Crystal & System & Theory & Remark & Base-10 logarithm of the limiting high-pressure rate constant k$_{∞}$ in cm³ molecule⁻¹ s⁻¹ at 100 °C & Base-10 logarithm of the limiting high-pressure rate constant k$_{∞}$ in cm³ molecule⁻¹ s⁻¹ at 200 °C & Base-10 logarithm of the limiting high-pressure rate constant k$_{∞}$ in cm³ molecule⁻¹ s⁻¹ at 300 °C & Base-10 logarithm of the limiting high-pressure rate constant k$_{∞}$ in cm³ molecule⁻¹ s⁻¹ at 400 °C \\
\hline
homogeneous gas-phase protolytic reaction between BBr$_{3}$ and HI producing BBr$_{2}$I and HBr & - & transition-state theory with Eckart tunneling on ωB97M-V//ωB97X-D3(BJ) & this method missed its lab check on rates & -26.8 & -23.9 & -21.9 & -20.5 \\
homogeneous gas-phase protolytic reaction between SiH(CH$_{3}$)$_{3}$ and HCOOH producing Si(CH$_{3}$)$_{3}$(OCHO) and H$_{2}$ & - & transition-state theory with Eckart tunneling on PW6B95-D3(BJ)//ωB97X-D3(BJ) & the same calculation in ωB97M-V missed its lab check on rates & -30.4 & -27.1 & -24.8 & -23.2 \\
gas-phase reaction Si(CH3)3(NHSi(CH3)3) + cyclo[OSiH2OSiH2] → Si(CH3)3(NHSiH2OSiH2OSi(CH3)3) & second reactant: a molecular model of a siloxane ring of two Si; surface modeled: silica & transition-state theory with Eckart tunneling on PW6B95-D3(BJ)//ωB97X-D3(BJ) & not checked against measurements & -21.9 & -20.8 & -20.1 & -19.5 \\
the gas-phase reaction Hf(CH3)2Cp2 + SiCl(OSiH3)3 → Hf(CH3)Cp2Cl + Si(CH3)(OSiH3)3 & second reactant: a molecular model of a chloride; surface modeled: silica & transition-state theory with Eckart tunneling on PW6B95-D3(BJ)//ωB97X-D3(BJ) & not checked against measurements; part of the path wasn't followed, so the barrier may be higher & -33.0 & -29.9 & -27.9 & -26.4 \\
Cu(dmap)2 + H → Cu(CH$_{3}$N(CH$_{2}$)CH$_{2}$CH(CH$_{3}$)O)(dmap) + H$_{2}$ (abstraction, gas phase) & dmap: 1-dimethylamino-2-propoxide & transition-state theory with Eckart tunneling on PW6B95-D3(BJ)//ωB97X-D3(BJ) & not checked against measurements; spin-contaminated & -13.2 & -12.7 & -12.4 & -12.2 \\
gas-phase addition reaction of MoO$_{2}$Br$_{2}$ with H$_{2}$O giving MoO(OH)$_{2}$Br$_{2}$ & - & transition-state theory with Eckart tunneling on ωB97M-V//ωB97X-D3(BJ) & not checked against measurements; may be far slower at low pressure & -24.4 & -22.3 & -20.8 & -19.7 \\
gas-phase reaction TiCl4 + C6H5OH → Ti(OC6H5)Cl3 + HCl & second reactant: a molecular model of a phenolic hydroxyl; surface modeled: an oxidised carbon mask, or a resist & transition-state theory with Eckart tunneling on PBE0-D3(BJ)//ωB97X-D3(BJ) & not checked against measurements & -18.4 & -17.7 & -17.1 & -16.8 \\
metathesis reaction Ta(CH$_{3}$)$_{3}$Cl$_{2}$ + SiH$_{2}$Cl$_{2}$ → Ta(CH$_{3}$)$_{2}$Cl$_{3}$ + SiH$_{2}$ClCH$_{3}$ in the gas phase & - & transition-state theory with Eckart tunneling on ωB97M-V//ωB97X-D3(BJ) & not checked against measurements & -35.1 & -30.9 & -28.2 & -26.2 \\
TiI4 + SiH2Cl2 → TiClI3 + SiH2ClI (gas-phase ligand exchange) & - & transition-state theory with Eckart tunneling on PBE0-D3(BJ)//ωB97X-D3(BJ) & not checked against measurements & -27.5 & -24.7 & -22.9 & -21.6 \\
gas-phase oxidative addition of H$_{2}$O to Rh(CH$_{2}$CHCH$_{2}$)(CO) to form RhH(CH$_{2}$CHCH$_{2}$)(OH)(CO) & - & transition-state theory with Eckart tunneling on PW6B95-D3(BJ)//ωB97X-D3(BJ) & the same calculation in ωB97M-V missed its lab check on rates; may be far slower at low pressure & -21.9 & -20.2 & -19.0 & -18.1 \\
gas-phase reaction CH3CH2SH + Si(NH2)(OSiH3)3 → NH3 + Si(OSiH3)3(SCH2CH3) & second reactant: a molecular model of an amino group on oxide; surface modeled: silicon oxynitride & transition-state theory with Eckart tunneling on PW6B95-D3(BJ)//ωB97X-D3(BJ) & not checked against measurements & -30.9 & -28.0 & -26.1 & -24.8 \\
the gas-phase reaction HfCpCl3 + Si(OSiH3)3 → HfCpCl2 + SiCl(OSiH3)3 & second reactant: a molecular model of an E′ centre, which is a threefold Si with an unpaired electron; surface modeled: silica & transition-state theory with Eckart tunneling on PBE0-D3(BJ)//ωB97X-D3(BJ) & not checked against measurements; overstated, as the saddle lies below the reactants; strong spin-orbit coupling is left out & -17.7 & -17.6 & -17.6 & -17.5 \\
the gas-phase ligand exchange SiH3N(CH3)2 + Al(CH3)3 → SiH3CH3 + Al(N(CH3)2)(CH3)2 & - & transition-state theory with Eckart tunneling on ωB97M-V//ωB97X-D3(BJ) & not checked against measurements; overstated, as the saddle lies below the reactants & -18.1 & -17.7 & -17.3 & -17.1 \\
gas-phase reaction HfCp2Cl2 + cyclo[OSiH2OSiH2] → Hf(OSiH2OSiH2Cl)Cp2Cl & second reactant: a molecular model of a siloxane ring of two Si; surface modeled: silica & transition-state theory with Eckart tunneling on ωB97M-V//ωB97X-D3(BJ) & not checked against measurements; overstated, as the saddle lies below the reactants & -12.8 & -13.4 & -13.8 & -14.0 \\
gas-phase ligand exchange Ir(acac)(cod) + Si2H6 → IrH(cod) + CH3C(O)CHC(CH3)OSiH2SiH3 & acac: acetylacetonate, cod: 1,5-cyclooctadiene & transition-state theory with Eckart tunneling on PBE0-D3(BJ)//ωB97X-D3(BJ) & not checked against measurements & -30.1 & -25.2 & -22.6 & -21.4 \\
the gas-phase reaction NH3 + Si(OCH3)(OSiH3)3 → Si(OH)(OSiH3)3 + CH3NH2 & second reactant: a molecular model of a methoxy group; surface modeled: silica & transition-state theory with Eckart tunneling on r²SCAN-D4//ωB97X-D3(BJ) & not checked against measurements & -51.5 & -43.5 & -38.3 & -34.6 \\
silylation channel of the gas-phase Zn(C$_{2}$H$_{5}$)$_{2}$ + SiH$_{2}$Cl$_{2}$ reaction leading to Zn(SiHCl$_{2}$)(C$_{2}$H$_{5}$) + C$_{2}$H$_{6}$ & - & transition-state theory with Eckart tunneling on CCSD(T)//ωB97X-D3(BJ) & not checked against measurements; its basis overbinds saddles with such heavy atoms, so the barrier is probably too low & -35.8 & -31.5 & -28.6 & -26.6 \\
gas-phase reaction between ZrF$_{4}$ and SiH$_{2}$ yielding the insertion product Zr(SiH$_{2}$F)F$_{3}$ & - & transition-state theory with Eckart tunneling on PBE0-D3(BJ)//ωB97X-D3(BJ) & the same calculation in ωB97M-V missed its lab check on rates; in ωB97M-V at 300 °C it's limited by collisions, so only an upper bound; overstated, as the saddle lies below the reactants; may be far slower at low pressure & -9.4 & -9.3 & -9.3 & -9.2 \\
the gas-phase addition MoOF4 + SiH4 → MoH(SiH3O)F4 & - & transition-state theory with Eckart tunneling on r²SCAN-D4//ωB97X-D3(BJ) & not checked against measurements; may be far slower at low pressure & -30.4 & -26.7 & -24.2 & -22.5 \\
B(CH3)3 + AlCl3 → BCl(CH3)2 + Al(CH3)Cl2 (gas-phase ligand exchange) & - & transition-state theory with Eckart tunneling on PBE0-D3(BJ)//ωB97X-D3(BJ) & not checked against measurements & -17.5 & -16.9 & -16.4 & -16.0 \\
silylation channel of the gas-phase Si(CH$_{3}$)$_{4}$ + SiH$_{4}$ reaction leading to CH$_{3}$Si(CH$_{3}$)$_{2}$SiH$_{3}$ + CH$_{4}$ & - & transition-state theory with Eckart tunneling on ωB97M-V//ωB97X-D3(BJ) & not checked against measurements & -58.4 & -48.7 & -42.3 & -37.7 \\
the gas-phase protolysis NbBr5 + HI → NbBr4I + HBr & - & transition-state theory with Eckart tunneling on ωB97M-V//ωB97X-D3(BJ) & this method missed its lab check on rates & -17.8 & -16.9 & -16.2 & -15.8 \\
gas-phase reaction MoH2Cp2 + C6H5OH → MoH(OC6H5)Cp2 + H2 & second reactant: a molecular model of a phenolic hydroxyl; surface modeled: an oxidised carbon mask, or a resist & transition-state theory with Eckart tunneling on PBE0-D3(BJ)//ωB97X-D3(BJ) & not checked against measurements & -38.5 & -33.6 & -30.4 & -28.0 \\
metathesis reaction MoO$_{2}$Cl$_{2}$ + SiH(CH$_{3}$)$_{3}$ → MoH(O)$_{2}$Cl + SiCl(CH$_{3}$)$_{3}$ in the gas phase & - & transition-state theory with Eckart tunneling on CCSD(T)//ωB97X-D3(BJ) & not checked against measurements; its basis overbinds saddles with such heavy atoms, so the barrier is probably too low & -26.1 & -23.7 & -22.2 & -21.1 \\